DFT results

PET-OMat-S (machine-learned potential) run on hexagonal Mg₄RhPdGe₂ (P-6m2, #187) finished: lowest optical phonon at the zone centre (negative if imaginary) = 77.34 cm⁻¹
HSE06+D3 run on CS14 (R-3m), at 1 GPa finished: lowest optical phonon at the zone centre (negative if imaginary) = 30.83 cm⁻¹